Computed values

Crystal  Space group  System  Method  Result
La3AlO  #221  spin-orbit: if heavy  r2SCAN  phonon-limited resistivity at 300 K along the best direction in r2SCAN, with any correction for spin-orbit coupling 23.59 μΩ cm; ratio of the highest to the lowest resistivity by direction in r2SCAN, with any correction for spin-orbit coupling 1.00; phonon-limited resistivity at 77 K by Ziman's formula in r2SCAN, with any correction for spin-orbit coupling 4.28 μΩ cm; rise of the phonon-limited resistivity with temperature at 300 K in r2SCAN, with any correction for spin-orbit coupling 0.358 % per K; Drude lifetime of the electrons at 300 K in r2SCAN, with any correction for spin-orbit coupling 14.0 fs; plasma energy in r2SCAN, with any correction for spin-orbit coupling 3.85 eV
Li2H  R-3m  spin-orbit: if heavy  r2SCAN  phonon-limited resistivity at 300 K along the best direction in r2SCAN, with any correction for spin-orbit coupling 9.79 μΩ cm; ratio of the highest to the lowest resistivity by direction in r2SCAN, with any correction for spin-orbit coupling 1.85; phonon-limited resistivity at 77 K by Ziman's formula in r2SCAN, with any correction for spin-orbit coupling 0.76 μΩ cm; rise of the phonon-limited resistivity with temperature at 300 K in r2SCAN, with any correction for spin-orbit coupling 0.499 % per K; Drude lifetime of the electrons at 300 K 18.5 fs; plasma energy in r2SCAN 4.78 eV
Ti5CS4  #166  spin-orbit: if heavy  r2SCAN  phonon-limited resistivity at 300 K along the best direction in r2SCAN, with any correction for spin-orbit coupling 33.84 μΩ cm; ratio of the highest to the lowest resistivity by direction in r2SCAN, with any correction for spin-orbit coupling 3.36; phonon-limited resistivity at 77 K by Ziman's formula 3.89 μΩ cm; rise of the phonon-limited resistivity with temperature at 300 K in r2SCAN, with any correction for spin-orbit coupling 0.415 % per K; Drude lifetime of the electrons at 300 K in r2SCAN, with any correction for spin-orbit coupling 20.6 fs; plasma energy in r2SCAN, with any correction for spin-orbit coupling 2.32 eV
ZrNiAl2  #63  spin-orbit: if heavy  r2SCAN  phonon-limited resistivity at 300 K along the best direction in r2SCAN, with any correction for spin-orbit coupling 26.08 μΩ cm; ratio of the highest to the lowest resistivity by direction in r2SCAN, with any correction for spin-orbit coupling 1.11; phonon-limited resistivity at 77 K by Ziman's formula 3.86 μΩ cm; rise of the phonon-limited resistivity with temperature at 300 K in r2SCAN, with any correction for spin-orbit coupling 0.374 % per K; Drude lifetime of the electrons at 300 K in r2SCAN, with any correction for spin-orbit coupling 14.9 fs; plasma energy in r2SCAN, with any correction for spin-orbit coupling 3.44 eV
Li2Pd  R-3m  spin-orbit: if heavy  r2SCAN  phonon-limited resistivity at 300 K along the best direction in r2SCAN, with any correction for spin-orbit coupling 3.18 μΩ cm; ratio of the highest to the lowest resistivity by direction in r2SCAN, with any correction for spin-orbit coupling 3.64; phonon-limited resistivity at 77 K by Ziman's formula in r2SCAN, with any correction for spin-orbit coupling 0.51 μΩ cm; rise of the phonon-limited resistivity with temperature at 300 K in r2SCAN, with any correction for spin-orbit coupling 0.398 % per K; Drude lifetime of the electrons at 300 K 30.6 fs; plasma energy in r2SCAN 6.17 eV
Sc6C2O2N  #12  spin-orbit: if heavy  r2SCAN  phonon-limited resistivity at 300 K along the best direction in r2SCAN, with any correction for spin-orbit coupling 13.57 μΩ cm; ratio of the highest to the lowest resistivity by direction in r2SCAN, with any correction for spin-orbit coupling 2.57; phonon-limited resistivity at 77 K by Ziman's formula in r2SCAN, with any correction for spin-orbit coupling 0.74 μΩ cm; rise of the phonon-limited resistivity with temperature at 300 K in r2SCAN, with any correction for spin-orbit coupling 0.500 % per K; Drude lifetime of the electrons at 300 K in r2SCAN, with any correction for spin-orbit coupling 29.4 fs; plasma energy in r2SCAN 2.88 eV
Ru2InP  #59  spin-orbit: if heavy  r2SCAN  phonon-limited resistivity at 300 K along the best direction in r2SCAN, with any correction for spin-orbit coupling 14.24 μΩ cm; ratio of the highest to the lowest resistivity by direction in r2SCAN, with any correction for spin-orbit coupling 3.62; phonon-limited resistivity at 77 K by Ziman's formula in r2SCAN, with any correction for spin-orbit coupling 3.46 μΩ cm; rise of the phonon-limited resistivity with temperature at 300 K in r2SCAN, with any correction for spin-orbit coupling 0.367 % per K; Drude lifetime of the electrons at 300 K in r2SCAN, with any correction for spin-orbit coupling 15.9 fs; plasma energy in r2SCAN, with any correction for spin-orbit coupling 3.69 eV
CoBe4Al  #187  spin-orbit: if heavy  r2SCAN  phonon-limited resistivity at 300 K along the best direction in r2SCAN, with any correction for spin-orbit coupling 16.71 μΩ cm; ratio of the highest to the lowest resistivity by direction in r2SCAN, with any correction for spin-orbit coupling 1.17; phonon-limited resistivity at 77 K by Ziman's formula in r2SCAN, with any correction for spin-orbit coupling 0.93 μΩ cm; rise of the phonon-limited resistivity with temperature at 300 K 0.517 % per K; Drude lifetime of the electrons at 300 K in r2SCAN, with any correction for spin-orbit coupling 71.0 fs; plasma energy in r2SCAN, with any correction for spin-orbit coupling 1.98 eV